DFT results

At the PBEsol+DMFT level, Cu2Co5V (I4/mmm) shows a maximum dynamically screened moment of a d shell in the paramagnetic state of 0.631 μ_B, a max. instantaneous d moment of 1.883 μ_B and a mass enhancement m*/m of 1.928.
According to mBEEF, AlGa2InSe6(001) (C2/c) (13.0 Å thick film) has an ionization potential of 6.39 eV.
At the DFT (PBEsol) level, a neutral N vacancy in KC2N2I (C2/m) (24-atom cell) shows a net spin magnetic moment per cell of 1 μ_B and a largest atomic spin magnetic moment of 0.577 μ_B.
According to HSE06 hybrid DFT, Ag substituting for Cu (10-fold site) in YHfCu4 (P4/mmm) (12.5% Ag) has an average DOS within approximately ±0.4 eV of the Fermi level of 0.309 states/eV per atom.
According to DFT-LDA, a Li substitutional on Cu (Li(Cu)) (4-fold site) in Cu3AgSr2As4 (C222) (1 of 9 replaced) has an average DOS within approximately ±0.4 eV of the Fermi level of 0.342 states/eV per atom.
According to r2SCAN meta-GGA, a neutral Ru antisite on the Zr site (Ru(Zr)) in Ga3RuZr2 (P63/mmc) (simulation box of 36 atoms) has an avg. 1NN radial relaxation around the defect (+ outward, − inward) of -0.045 angstrom and a maximum change in position of a host atom of 0.302 angstrom.
At the vdW-DF2 level, TaHfCN(11-20) (R-3m) (7.9 Å thick film) (remark: doubtful: it includes the strain energy of another functional's geometry) shows a surface energy per unit area of 2.60 J m⁻².
At the optPBE-vdW level, FeNaFr2Cl6 (Fm-3m) (remark: doubtful: it includes the strain energy of another functional's geometry) shows a formation energy per atom of -1.71 eV/atom.
At the r2SCAN meta-GGA level, a Si substitutional on Ge (Si(Ge)) (site 1 of 2) in La8Ge5Sn (I-4) (1 of 10 replaced) shows an average DOS within approximately ±0.4 eV of the Fermi level of 0.415 states/eV per atom.
According to DFT (PBEsol), GaAlLu2C2 (Pm) has a polycrystalline transverse sound velocity of 3.221 km s⁻¹ and a θ_D^el of 430.8 K.
At the PET-OMat-S+D3(BJ) (machine-learned potential) level, SnMn2Sr2O8 (C2/m) (remark: without LO-TO splitting) shows a top zone-centre optical mode of 626 cm⁻¹.
According to DFT (PBEsol), CrMo (Pm-3m) has a volume of 13.3 Å3/atom.